crystal  symmetry  case  method  effective mass of electrons [m_0]
AgAuZnSiS4  I-4  under biaxial strain of +2% in the (001) plane, other dimensions fixed  DFT-HSE06  0.21